Calculated properties

1. RuSi in Pm-3m, No. 221, pulled along [111] under a steady isostatic pressure of 4 GPa, otherwise free to deform, stress and strain zeroed after pressurization: r2SCAN (remark: past the first instability in r2SCAN) interatomic distance of the most elongated Ru-Si neighbor pair at 25% strain in tension 3.139 angstrom, interatomic distance of the most elongated Ru-Si neighbor pair at 27.5% strain in tension 3.202 angstrom, interatomic distance of the most elongated Ru-Si neighbor pair at 30% strain in tension 3.265 angstrom, interatomic distance of the most elongated Ru-Si neighbor pair at 32.5% strain in tension 3.327 angstrom